Calculated properties

formula; space group; case; functional; density of states within about 0.2 eV of the Fermi level [states/eV per atom]
Ta2WTi3; Amm2; on the lattice of Ta2WMo3; rVV10; 1.429